First-principles data

compound	system	functional	remark	result
Mo(110), with half a layer of O in threefold hollows (2×1)	Cl atom (bonded to 3 Mo of the surface; one of 2 alike) of reacted Cl2 (split into 2 × Cl (on Mo)), coverage 0.89 per nm²	RPBE ΔSCF on r²SCAN+rVV10 geometries	other products may be lower	Cl 2p3/2 binding energy (referenced to the Fermi level, calibrated to one measured line) 198.99 eV
bond scission in CH₃Cl* yielding CH₃* + Cl* on Si-terminated TiSi(210) (axes chosen so that b < c < a)	-	optB88-vdW//rev-vdW-DF2	the same calculation in rev-vdW-DF2 missed its lab check	forward barrier E_a,fwd, referenced to the adsorbed reactant 0.93 eV; E_TS − E(gas-phase reactant) 0.16 eV